Computed values

DFT (PBEsol) predicts that orthorhombic Ca2Co2Cu [Immm, #71] has a volume of 17.7 Å³ per atom.
PET-OMat-S (machine-learned potential) gives FePd4Pt4 [C2/m] a volume of 15.1 Å³ per atom.